At the transition-state theory on ωB97M-V//r2SCAN+rVV10 level, the reaction O-H* + TaCl5 → O-TaCl4* + HCl at a full inhibitor layer of (dimethylamino)trimethylsilane (bound by SiMe3(NMe2) + H* → SiC3H9* + C2H7N; 2.8 per nm²) on non-crystalline SiO2 with 4.1 surface OH groups per square nanometer (surface cell area 1.45 nm², p = 10 Pa) (remark: not checked against measurements; one patch of a glass that a learned potential made; the slab has a lower form; with estimated vibrations) shows a log10 of the rate constant of the reaction from the adsorbed state in s⁻¹ (400 °C) of 0.4.
According to transition-state theory on HSE06-D3(BJ)//r2SCAN+rVV10, the reaction O-H* + RuCpEt(CO)2 → O-Ru(C5H5)(CO)2* + C2H6 (RuCpEt(CO)2 = dicarbonyl(cyclopentadienyl)(ethyl)ruthenium) on non-crystalline HfO2 with 6.7 surface OH groups per square nanometer (surface cell area 1.19 nm², p = 10 Pa) (remark: r2SCAN+rVV10 missed its lab check on sticking probabilities; one patch of a glass that a learned potential made; with estimated vibrations) has a log10 of the rate constant of the reaction from the adsorbed state in s⁻¹ (250 °C) of -4.5.
According to transition-state theory on optB88-vdW//r2SCAN+rVV10, the reaction RuO4 → RuO4* (in which the surface's Si-N bond parts) at a full inhibitor layer of 1,2,4-triazole (bound by triazole + NH2* → C2H2N3* + NH3; 3.4 per nm²) on amorphous Si3N4, surface groups: 4.3 NH2/nm² + 4.3 NH/nm² (surface cell area 1.16 nm², p = 10 Pa) (remark: not checked against measurements; a structure isn't fully relaxed; from a constrained structure, not a true saddle; its edge-sharing tetrahedra may be unusually reactive; one patch of a glass that a learned potential made; the slab has a lower form; with estimated vibrations) has a log10 of the rate constant of the reaction from the adsorbed state in s⁻¹ (250 °C) of -20.8.
According to transition-state theory on rev-vdW-DF2//r2SCAN+rVV10, the reaction O-H* + MoO2Cl2 → O-MoO2Cl* + HCl at a full inhibitor layer of dichlorodimethylsilane (bound by SiMe2Cl2 + H* → SiC2H6Cl* + HCl; 3.6 per nm²) on non-crystalline Al2O3 with 7.2 surface OH groups per square nanometer (surface cell area 1.11 nm², p = 10 Pa) (remark: not checked against measurements; one patch of a glass that a learned potential made; the slab has a lower form; with estimated vibrations) has a log10 of the rate constant of the reaction from the adsorbed state in s⁻¹ (400 °C) of -7.2.
At the transition-state theory on optB88-vdW//r2SCAN+rVV10 level, the reaction [S]* + Hf(NMe2)4 → NMe2* + [S]Hf(NMe2)3* (Hf(NMe2)4 = tetrakis(dimethylamido)hafnium) at a full inhibitor layer of benzenethiol (bound by PhSH → C6H5* + S* + ½ H2; 1.9 per nm²) on clean Ru(0001) surface (surface cell area 1.57 nm², p = 10 Pa) (remark: not checked against measurements; from a constrained structure, not a true saddle; with estimated vibrations) shows a log10 of the rate constant of the reaction from the adsorbed state in s⁻¹ (250 °C) of -3.6.
According to transition-state theory on HSE06-D3(BJ)//r2SCAN+rVV10, the reaction O-[C3H9Si]* + MoCl5 → O-MoCl4* + [C3H9Si]Cl at a full inhibitor layer of (dimethylamino)trimethylsilane (bound by SiMe3(NMe2) + H* → SiC3H9* + C2H7N; 3.0 per nm²), less one molecule per cell, on hydroxylated m-ZrO2(-111), bridging OH coverage 4.5 nm⁻² (surface cell area 1.33 nm², p = 10 Pa) (remark: not checked against measurements; an unconfirmed saddle; other bonds change too; with estimated vibrations) has a log10 of the rate constant of the reaction from the adsorbed state in s⁻¹ (400 °C) of 3.2.
According to transition-state theory on HSE06-D3(BJ)//r2SCAN+rVV10, the reaction O-H* + Ru(EtCp)(NC4H4) → O-Ru(NC4H4)* + EtCpH (Ru(EtCp)(NC4H4) = (ethylcyclopentadienyl)(pyrrolyl)ruthenium) on non-crystalline Ta2O5 with 4.7 surface OH groups per square nanometer (surface cell area 1.27 nm², p = 10 Pa) (remark: r2SCAN+rVV10 missed its lab check on sticking probabilities; one patch of a glass that a learned potential made; the slab has a lower form; with estimated vibrations) has a log10 of the rate constant of the reaction from the adsorbed state in s⁻¹ (250 °C) of -10.3.
At the transition-state theory on rev-vdW-DF2//r2SCAN+rVV10 level, the reaction Hf(MeCp)2Me(OMe) → Hf(MeCp)2(OMe)* + Me* (Hf(MeCp)2Me(OMe) = methoxo(methyl)bis(methylcyclopentadienyl)hafnium) at a full inhibitor layer of 3-hexyne (bound by hexyne → C6H9* + ½ H2; 3.4 per nm²), less one molecule per cell, on bare W(110) (1.48 nm² cell, gas at 10 Pa) (remark: not checked against measurements; from a constrained structure, not a true saddle; with estimated vibrations) shows a log10 of the rate constant of the reaction from the adsorbed state in s⁻¹ (250 °C) of -9.3.
According to transition-state theory on rev-vdW-DF2//r2SCAN+rVV10, the reaction [C5H7O2]* + MoO2Cl2 → Cl* + [C5H7O2]MoO2Cl* at a full inhibitor layer of acetylacetone (enol) (bound by Hacac → C5H7O2* + ½ H2; 3.3 per nm²) on bare Mo(110) (1.54 nm² cell, gas at 10 Pa) (remark: not checked against measurements; an unconfirmed saddle; the adsorbed precursor is ionized, so this holds only at about one per cell; with estimated vibrations) has a log10 of the rate constant of the reaction from the adsorbed state in s⁻¹ (400 °C) of -0.1.